{"formula": "a-SiO2 (4.1 OH/nm²)", "case": "reaction O-H* + Ru(EtCp)2 → O-Ru(EtCp)* + EtCpH (Ru(EtCp)2 = bis(ethylcyclopentadienyl)ruthenium) at a full inhibitor layer of (diethylamino)trimethylsilane (bound by SiMe3(NEt2) + H* → SiC3H9* + C4H11N; 2.8 per nm²), less one molecule per cell,, surface cell area 1.45 nm²", "xc": "r2SCAN+rVV10", "remark": "not checked against measurements; one patch of a glass that a learned potential made; the slab has a lower form", "apparent barrier (transition state vs. separated reactants) [eV]": 1.52, "Ea from the adsorbed state [eV]": 2.35, "energy of the adsorbed products relative to the separated reactants [eV]": 0.74, "overall reaction energy, separated reactants to separated products [eV]": 1.99}